Computed values

With r2SCAN+rVV10, we obtain for a neutral Sn atom on C's site in diamond(001)-2×1, clean (1.01 nm² cell) (remark: a structure isn't fully relaxed; includes a rearrangement of the surface; its electronic state is in doubt) a Sn Bader charge, top atomic layer of 0.88 e. Calculations on a top Sn atom (originally bonded to 5 O and 1 F) carrying 2 dmae (the surface has 2 F fewer; dmae = 2-dimethylaminoethoxide) on fluorinated (110) face of rutile-phase SnO2 carrying 9.3 fluorine atoms per square nanometer (1.29 nm² cell) with r2SCAN+rVV10 (remark: a ligand is more a radical than an anion; a state may be metastable; its electronic state is in doubt; sensitive to the slab's thickness) yield a Bader charge of the Sn atom of 2.54 e, a total net charge on the ligands (Bader) of -0.43 e, an outward displacement of the Sn atom of 0.64 Å, a shortest Sn–surface bond length of 2.14 Å and a number of bonds still linking the Sn atom to the surface of 4.